Computed values

formula, symmetry, case, theory, result, expt.
Cu3Zn2Al, P4/mmm, -, DFT-PBE, heat of formation -0.13 eV per atom, -
SnCSi, Cm, -, PET-OMat-S (machine-learned potential), mean atomic volume 17.1 Å³ per atom, -
HoNiSi₄, I4/mcm, -, DFT-PBE, heat of formation -0.33 eV per atom, -
tetragonal BaTiO₃, P4mm, -0.5% uniaxial strain along [001], TPSS, electron effective mass 0.66 m0, BaTiO3 (P4mm): electron mass 6.5 m_e (n-type)
SrFBr, P4/nmm, on the lattice of SrFCl, DFT-r2SCAN, directional harmonic mean hole mass ⟨1/mh*⟩⁻¹ 1.097 m0, -
Al₆N₅Sb, Cm, -, DFT-r2SCAN, electronic DOS in a window of about ±0.4 eV centered on the Fermi energy 0.098 states/eV per atom, -
KNbO3, Pm-3m, -, WC, electron effective mass 0.38 m0, -
ordered W₀.₅Mo₀.₅, R3, -3.6% biaxial strain in the (10-10) plane, DFT-r2SCAN, cell parameter along the c axis 8.425 Å; ρ 14.95 g/cm3; ⟨dNN⟩ 2.551 Å; minimum distance from W to its nearest neighbors 2.480 Å; maximum first-shell W–neighbour separation r_max 3.207 Å; lattice strain Δd/d0 of the (101̄0) planes 4.061 %, -